First-principles data

Formula, System, Functional, Remark, "E_abs (S reference: H₂S(g) − H₂(g), exothermic if < 0) [eV]", Energy relative to adsorbed S [eV]
subsurface interstitial S under the Si-terminated MnP-type RhSi(011) surface, "axes b < a < c, 1.3 S atoms/nm², most stable site 2.15 to 4.3 Å deep", RPBE on rescaled rev-vdW-DF2 geometries, "the same calculation in rev-vdW-DF2 missed its lab check on pure metals; a whole plane shifted sideways, so it may depend on the slab's size", 3.21, 3.73